When KTlSiSeS2 in C2/m is calculated with r²SCAN+rVV10, the avg. Bader vol. (K) is 22.2 Å^3, the avg. Bader vol. (Tl) is 31.1 Å^3, the avg. Bader vol. (Si) is 6.5 Å^3, the avg. Bader vol. (Se) is 37.4 Å^3 and the avg. Bader vol. (S) is 33.7 Å^3.
We ran r2SCAN meta-GGA on Al2TeS4 in I4/m and found that its avg. Bader vol. (Al) is 5.3 Å^3, its avg. Bader vol. (Te) is 32.3 Å^3 and its avg. Bader vol. (S) is 31.1 Å^3.
When BaSrO2 in P4/mmm is calculated with r2SCAN meta-GGA, the avg. Bader vol. (Ba) is 23.7 Å^3, the avg. Bader vol. (Sr) is 18.3 Å^3 and the avg. Bader vol. (O) is 17.8 Å^3.
We ran r2SCAN meta-GGA on PbPdF5 in C2/c and found that its avg. Bader vol. (Pb) is 21.1 Å^3, its avg. Bader vol. (Pd) is 12.5 Å^3 and its avg. Bader vol. (F) is 13.7 Å^3.
We ran r2SCAN meta-GGA on Ce2PtIn8 in P4/mmm and found that its avg. Bader vol. (Ce) is 22.4 Å^3, its avg. Bader vol. (Pt) is 25.2 Å^3 and its avg. Bader vol. (In) is 25.3 Å^3.
We ran r2SCAN meta-GGA on Y4Co3Ge8 in Pmm2 and found that its avg. Bader vol. (Y) is 15.5 Å^3, its avg. Bader vol. (Co) is 14.2 Å^3 and its avg. Bader vol. (Ge) is 21.1 Å^3.
When LaAcH6 in R-3m is calculated with r2SCAN meta-GGA, the avg. Bader vol. (La) is 20.0 Å^3, the avg. Bader vol. (Ac) is 22.2 Å^3 and the avg. Bader vol. (H) is 8.4 Å^3.
When Ga2SbS4 in P4/nnc is calculated with r2SCAN meta-GGA, the avg. Bader vol. (Ga) is 12.1 Å^3, the avg. Bader vol. (Sb) is 26.7 Å^3 and the avg. Bader vol. (S) is 28.7 Å^3.
When CaPdCl6 in P-31c is calculated with r²SCAN+rVV10, the avg. Bader vol. (Ca) is 13.1 Å^3, the avg. Bader vol. (Pd) is 12.7 Å^3 and the avg. Bader vol. (Cl) is 30.1 Å^3.
We ran r2SCAN meta-GGA on VMnRuGa in P4mm and found that its avg. Bader vol. (V) is 10.5 Å^3, its avg. Bader vol. (Mn) is 12.9 Å^3, its avg. Bader vol. (Ru) is 17.8 Å^3 and its avg. Bader vol. (Ga) is 13.2 Å^3.
We ran r2SCAN meta-GGA on LiRhCu6 in P-6m2 and found that its avg. Bader vol. (Li) is 3.1 Å^3, its avg. Bader vol. (Rh) is 15.8 Å^3 and its avg. Bader vol. (Cu) is 12.8 Å^3.
When CeUH2Br4 in P-6m2 is calculated with r²SCAN+rVV10, the avg. Bader vol. (Ce) is 19.1 Å^3, the avg. Bader vol. (U) is 20.6 Å^3, the avg. Bader vol. (H) is 7.8 Å^3 and the avg. Bader vol. (Br) is 34.7 Å^3.
When V2CrRu in P4/mmm is calculated with r2SCAN meta-GGA, the avg. Bader vol. (V) is 10.3 Å^3, the avg. Bader vol. (Cr) is 12.9 Å^3 and the avg. Bader vol. (Ru) is 18.9 Å^3.
When Sr5MgIn4 in P4/mmm is calculated with r2SCAN meta-GGA, the avg. Bader vol. (Sr) is 22.6 Å^3, the avg. Bader vol. (Mg) is 44.1 Å^3 and the avg. Bader vol. (In) is 45.9 Å^3.
We ran r2SCAN meta-GGA on CaRh6Se8 in R-3 and found that its avg. Bader vol. (Ca) is 14.2 Å^3, its avg. Bader vol. (Rh) is 15.9 Å^3 and its avg. Bader vol. (Se) is 23.4 Å^3.
We ran r2SCAN meta-GGA on K6AmO6 in R-3 and found that its avg. Bader vol. (K) is 19.9 Å^3, its avg. Bader vol. (Am) is 14.2 Å^3 and its avg. Bader vol. (O) is 17.3 Å^3.
We ran r²SCAN+rVV10 on AgGaGeSe4 in I-4 and found that its avg. Bader vol. (Ag) is 22.7 Å^3, its avg. Bader vol. (Ga) is 14.7 Å^3, its avg. Bader vol. (Ge) is 15.8 Å^3 and its avg. Bader vol. (Se) is 31.1 Å^3.
When AgAlF5 in Immm is calculated with r2SCAN meta-GGA, the avg. Bader vol. (Ag) is 15.0 Å^3, the avg. Bader vol. (Al) is 3.0 Å^3 and the avg. Bader vol. (F) is 14.4 Å^3.
When Ge2Sb2Te5 in Cm is calculated with r²SCAN+rVV10, the avg. Bader vol. (Ge) is 21.0 Å^3, the avg. Bader vol. (Sb) is 25.5 Å^3 and the avg. Bader vol. (Te) is 37.0 Å^3.
When Ca4Mg2Ag5 in Ibam is calculated with r2SCAN meta-GGA, the avg. Bader vol. (Ca) is 15.5 Å^3, the avg. Bader vol. (Mg) is 8.8 Å^3 and the avg. Bader vol. (Ag) is 36.9 Å^3.
When FrCu2IBr2 in P2_1/m is calculated with r²SCAN+rVV10, the avg. Bader vol. (Fr) is 42.5 Å^3, the avg. Bader vol. (Cu) is 14.2 Å^3, the avg. Bader vol. (I) is 39.0 Å^3 and the avg. Bader vol. (Br) is 36.3 Å^3.
We ran r2SCAN meta-GGA on Rh2Sb in Fm-3m and found that its avg. Bader vol. (Rh) is 18.6 Å^3 and its avg. Bader vol. (Sb) is 16.6 Å^3.
We ran r2SCAN meta-GGA on K3LiAuO4 in C2/c and found that its avg. Bader vol. (K) is 19.2 Å^3, its avg. Bader vol. (Li) is 2.8 Å^3, its avg. Bader vol. (Au) is 20.0 Å^3 and its avg. Bader vol. (O) is 16.6 Å^3.
We ran r2SCAN meta-GGA on Zr2Au in I4/mmm and found that its avg. Bader vol. (Zr) is 17.9 Å^3 and its avg. Bader vol. (Au) is 25.8 Å^3.
When ZnMn3Cr8S16 in R3m is calculated with r2SCAN meta-GGA, the avg. Bader vol. (Zn) is 13.7 Å^3, the avg. Bader vol. (Mn) is 13.9 Å^3, the avg. Bader vol. (Cr) is 9.7 Å^3 and the avg. Bader vol. (S) is 23.7 Å^3.
When Ag2CoF5 in Pbam is calculated with r²SCAN+U+rVV10, the avg. Bader vol. (Ag) is 15.2 Å^3, the avg. Bader vol. (Co) is 8.7 Å^3 and the avg. Bader vol. (F) is 11.5 Å^3.
When YScH2Br4 in P-6m2 is calculated with r²SCAN+rVV10, the avg. Bader vol. (Y) is 13.4 Å^3, the avg. Bader vol. (Sc) is 10.3 Å^3, the avg. Bader vol. (H) is 7.1 Å^3 and the avg. Bader vol. (Br) is 31.9 Å^3.
When Ti8C3N2 in C2/m is calculated with r2SCAN meta-GGA, the avg. Bader vol. (Ti) is 11.6 Å^3, the avg. Bader vol. (C) is 13.3 Å^3 and the avg. Bader vol. (N) is 11.8 Å^3.
We ran r2SCAN meta-GGA on DyNi2Ge2 in I4/mmm and found that its avg. Bader vol. (Dy) is 16.2 Å^3, its avg. Bader vol. (Ni) is 13.7 Å^3 and its avg. Bader vol. (Ge) is 17.7 Å^3.
When Yb2MgSi2 in P4/mbm is calculated with r2SCAN meta-GGA, the avg. Bader vol. (Yb) is 17.4 Å^3, the avg. Bader vol. (Mg) is 12.3 Å^3 and the avg. Bader vol. (Si) is 30.7 Å^3.
When Na5AuO3 in C2/m is calculated with r2SCAN meta-GGA, the avg. Bader vol. (Na) is 9.0 Å^3, the avg. Bader vol. (Au) is 29.7 Å^3 and the avg. Bader vol. (O) is 20.4 Å^3.
We ran r2SCAN meta-GGA on Nb2Ni2Au in P4/mbm and found that its avg. Bader vol. (Nb) is 13.4 Å^3, its avg. Bader vol. (Ni) is 13.3 Å^3 and its avg. Bader vol. (Au) is 20.4 Å^3.